crystal  system  theory  remark  initial-state part of the O 1s shift (relative to the substrate's own line) [eV]
hydroxylated m-HfO2(-111) slab with 2.3 singly coordinated and 2.3 bridge-bonded OH groups per nm² of surface  surface O atom (bonded to Hf, and to W of the adsorbate; 0.2 Å above the adsorbate-free surface's top heavy atom) beside reacted WCl6 (split into Cl5W (on Hf and O) and Cl (on Hf)), 0.76 nm⁻² coverage  r2SCAN ΔSCF on r2SCAN+rVV10 geometries  its lab check passed, but had no case like this; other products may be lower  1.82